First-principles data

Q: What does RPBE give for HCHO on the 0.25 ML hcp-O (2×2) precovered Ru(0001) surface (associative (non-dissociative) adsorption at 0.99 nm⁻²)?
A: The shortest adsorbate–surface C–Ru distance is 2.16 Å.